Simulation summary

Crystal  System  Functional  Remark  Result
HCl-adsorbed GaN(10-10) (surface density 6.1 HCl nm⁻², no preadsorbed species)  reaction HCl(g) → HCl(surface, split or whole), surface unit cell of 0.99 nm²  RPBE//r2SCAN+rVV10  not checked against measurements  mean reaction energy between zero coverage and this coverage -2.26 eV; mean reaction energy between 4.1 nm⁻² and this coverage -1.69 eV
isolated neutral Hf–Pt diatomic system  lowest-lying state found, central collision (b = 0), energy in the centre-of-mass frame  scalar-relativistic Hartree-Fock  not checked against measurements; lacks spin-orbit coupling, which matters here  distance of closest approach r0 at E = 1 eV 1.896 Å; distance of closest approach r0 at E = 3 eV 1.829 Å; distance of closest approach r0 at E = 10 eV 1.672 Å; distance of closest approach r0 at E = 30 eV 1.462 Å; distance of closest approach r0 at E = 100 eV 1.214 Å
oxygen vacancy with incorporated sulfur near the interface between amorphous HfO2 and the amorphous In2O3 beneath it  distance from interface 1 into the amorphous In2O3: 0.6 Å  r²SCAN  one site in one model; one charge is only metastable; the glass itself may hold the carrier; includes a wider rearrangement of the stack; the same calculation in HSE06 missed its lab check  +2/+1 trap level above the valence band edge of amorphous In2O3 1.55 eV
a-SiCN:H with 21 at.% H (modeled as Si46N32C26H28)  one Ne atom, at the bottleneck in one glass model, encircled by 11 Si, 5 C and 6 N atoms, centred 1.83 Å from the closest atom of the undistorted host, tightest contact 1.97 Å from guest Ne to host H  r2SCAN+rVV10  the glass is a bond-switching model  hop distance over the barrier 5.0 Å; max. net displacement of a matrix atom in the diffusion jump 0.1 Å; saddle-point energy of that single hop relative to its higher-energy endpoint (lower-precision settings) 0.33 eV; single-jump Ea from the more stable side (coarser settings) 0.34 eV
the Σ5 (670)/(9-20)[001] asymmetric tilt grain boundary in fcc Ir  -  RPBE  the same calculation in r2SCAN missed its lab check  σGB (grain boundary energy) 1.670 J/m2
gas-phase oxidative addition IrCp + SiH2Cl2 → Ir(SiH2Cl)CpCl  -  collision theory for hard spheres 5 Å across  not checked against measurements; no saddle was found, and the real rate may be far lower; needs a change of spin, so may be far slower; may be far slower at low pressure  base-10 logarithm of an upper bound to the singlet-path bimolecular rate constant in cm³ molecule⁻¹ s⁻¹ at 100 °C in the high-pressure limit -9.6; base-10 logarithm of an upper bound to the singlet-path bimolecular rate constant in cm³ molecule⁻¹ s⁻¹ at 200 °C in the high-pressure limit -9.5; base-10 logarithm of an upper bound to the singlet-path bimolecular rate constant in cm³ molecule⁻¹ s⁻¹ at 300 °C in the high-pressure limit -9.5; base-10 logarithm of an upper bound to the singlet-path bimolecular rate constant in cm³ molecule⁻¹ s⁻¹ at 400 °C in the high-pressure limit -9.5
clean Mo(110)  ordered monolayer of the amine C12H27N (R-NH2 → RNH2*, R = dodecyl), molecules packed at 4.77 per nm², 1 to a cell  r2SCAN+rVV10 on rev-vdW-DF2 geometries  not checked against measurements  energy change per molecule on reaction of the gas with the uncoated surface (negative if energy is released) -2.01 eV; work function of the unfunctionalized surface 4.76 eV
the transition state of the gas-phase silylation GaF3 + SiH4 → Ga(SiH3)F2 + HF  singlet path  ωB97X-D3(BJ)  -  absolute value of the imaginary frequency 1203 cm⁻¹; r(Ga–H) for the extra bond linking the two reactants 1.81 Å; MBO(Ga–H) for the additional bond between reactants 1 and 2 0.17; total Hirshfeld charge of the reactant 1 fragment -0.17 e
gaseous NiCl(NH2)  name: amidochloronickel  r2SCAN-D4//ωB97X-D3(BJ)  the singlet is spin-contaminated, so the true gap is probably about twice this  Eel(S = 0) − Eel(S = 1) 0.47 eV
gas-phase reaction Sc(nPr)3 → Sc(nPr)2 + nPr  -  PBE0-D3(BJ)  not checked against measurements  bond-breaking enthalpy at 298 K 277.9 kJ mol⁻¹; reaction entropy ΔSr (298 K, 1 bar) 206 J/(mol K)
gaseous Hf(SiH3)(OMe)3  name: trimethoxo(silyl)hafnium  ωB97M-V//ωB97X-D3(BJ)  not checked against measurements; the ion is at best metastable  negative-ion vertical detachment energy 0.91 eV
gas-phase dissociative electron attachment e⁻ + MoO2Et → MoO2⁻ + C2H5  -  B2GP-PLYP-D3(BJ)//ωB97X-D3(BJ)  not checked against measurements  0 K thermochemical threshold energy 1.26 eV